At the r2SCAN with hybrid band edges level, amorphous Ti0.7Sm0.3O1.85 on 4H-SiC (remark: a learned potential made the glass; this method failed a lab check: barrier for electrons; 4f levels left out) shows a conduction-edge offset (barrier for electrons) of -0.184 eV. At the r2SCAN + spin-orbit coupling level, Nb6VCr [I4/mmm] shows a V orbital magnetic moment (spin quantization axis along a) of -0.050 μB. At the DFT (r2SCAN) level, amorphous Ti0.9Si0.1O2 on 4H-SiC (remark: a learned potential made the glass) shows an insulator mass density ρ of 2.977 g/cm^3 and a relative permittivity of the insulating film at optical frequencies of 4.015. At the r2SCAN+rVV10 level, Sb(0001) on K-ended KMgF3(001) (cubic perovskite structure) shows a separation between the metal and substrate slabs of 3.44 Å. At the r2SCAN+rVV10 level, ordered ZnSnSb1.5P0.5 [C2] shows a root-mean-square displacement of antimony atoms along a at 298 K of 0.105 Å, a √⟨u_b²⟩ of Sb at 298 K of 0.104 Å, a √⟨u_c²⟩ of Sb at 298 K of 0.103 Å, a root-mean-square displacement of phosphorus atoms along a at 298 K of 0.099 Å, a √⟨u_b²⟩ of P at 298 K of 0.102 Å and a √⟨u_c²⟩ of P at 298 K of 0.101 Å. At the DFT (r2SCAN) level, a pair made of a C dopant on a N site and an O-on-N antisite defect (C_N–O_N) in sinoite (Si2N2O) (remark: C_N–O_N(0) is lower with its parts further apart) shows a charge-state transition level (0/+1) referenced to the VBM of 1.24 eV and a charge-state transition level (-2/0) referenced to the VBM of 4.52 eV. According to r2SCAN+rVV10, Ag2BaGeSeS3 [P1] has a √⟨u²⟩ per Cartesian component for Ag at 298 K of 0.169 Å, a √⟨u²⟩ per Cartesian component for Ba at 298 K of 0.114 Å, a √⟨u²⟩ per Cartesian component for Ge at 298 K of 0.099 Å, a √⟨u²⟩ per Cartesian component for Se at 298 K of 0.112 Å and a √⟨u²⟩ per Cartesian component for S at 298 K of 0.114 Å. At the DFT (r2SCAN) level, the neutral Nb vacancy (V_Nb) in Nb3NiS6 [P6_322] (lattice site 2a (0 0 0), μ_Nb at the Nb-rich limit) (remark: ends as Ni on Nb's site, 4.5 Å from a vacancy of Ni) shows a total magnetic moment change ΔM of 1.7 μB. At the r2SCAN + spin-orbit coupling level, CuNi4Fe5 [P-1] shows a Cu orbital moment for magnetization along [0.20 1 0.21] of 0.006 μB and a Cu orbital moment for magnetization along [0.54 −0.74 1] of 0.008 μB. At the DFT (r2SCAN) level, Ag3GeBr2F6 [C2/m] shows a Curie transition temperature of 25 K, a molecular-field ordering temperature of 32 K, a Curie–Weiss θ of 32 K, an energy span of the magnon dispersion of 36 meV, a quadratic spin-wave dispersion coefficient of 169 meV Å² and an exchange stiffness constant Aex of 0.24 pJ/m. At the r2SCAN + spin-orbit coupling level, Ni5MnS [P4/mmm] shows a magnetocrystalline anisotropy constant of -0.48 MJ/m³ and a magnetocrystalline anisotropy (MCA) of -0.12 meV per magnetic atom. At the r2SCAN with HSE06 band edges level, a Sr interstitial (Sr_i) in ordered Ba0.75Sr0.25O [Cmmm] (in the growth environment that most promotes this defect) (remark: further charges may be stable) shows a formation energy (charge +2, Fermi level at VBM) of -2.56 eV and a formation energy (charge +1, Fermi level at VBM) of 0.83 eV. According to DFT (r2SCAN), 193Ir Mössbauer spectroscopy of Ir2BaBP [I4mm] has an electric quadrupole splitting at the iridium nucleus of 2.57 mm/s, a main component Vzz of the EFG tensor at Ir of 15.2 ×10²¹ V/m² and a quadrupole asymmetry parameter for iridium of 0.80. According to DFT (r2SCAN), 193Ir Mössbauer spectroscopy of IrMgGe [P4/nmm] has an electric quadrupole splitting at the iridium nucleus of 0.87 mm/s, a main component Vzz of the EFG tensor at Ir of 5.65 ×10²¹ V/m² and a quadrupole asymmetry parameter for iridium of 0.00. At the DFT (r2SCAN) level, In4RhCoSr2 [Amm2] shows a Curie transition temperature of 167 K, a molecular-field ordering temperature of 222 K, a Curie–Weiss θ of 222 K and an energy span of the magnon dispersion of 149 meV. According to r2SCAN+rVV10 and r2SCAN, InAgTeSe [Cc] has a polaron mass for holes of 0.27 m_0. At the DFT (r2SCAN) level, 197Au Mössbauer spectroscopy of Zn2Au2Mg2Y [R-3m] shows an electric quadrupole splitting at the gold nucleus of 2.18 mm/s, a main component Vzz of the EFG tensor at Au of 20.6 ×10²¹ V/m² and a quadrupole asymmetry parameter for gold of 0.00. At the DFT (r2SCAN) level, HgBeSe2 [Pna21] shows a polaron mass for holes of 0.93 m_0. At the r2SCAN + spin-orbit coupling level, RuCo3 [P-6m2] shows a magnetocrystalline anisotropy constant of 0.65 MJ/m³ and a magnetocrystalline anisotropy (MCA) of 0.063 meV per magnetic atom. According to DFT (r2SCAN), Sc2Ti2BiSb [I4mm] has a Curie–Weiss θ of -163 K. At the r2SCAN + spin-orbit coupling level, Hf2FeRh [P4/mmm] shows a local orbital moment on Hf for spin quantisation along the c axis of -0.019 μB, a Hf orbital magnetic moment (spin quantization axis along a) of -0.019 μB and a Fe orbital magnetic moment (spin quantization axis along a) of 0.026 μB. At the DFT (r2SCAN) level, CaHg4F12 [I4/mmm] shows a magnitude of the Hg quadrupole coupling constant of 84.5 MHz and a highest-frequency Hg NQR line of 42.6 MHz. According to DFT (r2SCAN), Zn3As2O6 [Pbam] has a polaron mass for holes of 5.8 m_0. At the hybrid DFT (HSE06) level, negative charge carriers (e⁻) in Ruddlesden-Popper Ti3Ca4O10 shows a (PF/τ)_max (300 K) of 9.9 ×10¹⁰ W/(m K² s), a (PF/τ)_max (600 K) of 22 ×10¹⁰ W/(m K² s) and a (PF/τ)_max (900 K) of 39 ×10¹⁰ W/(m K² s).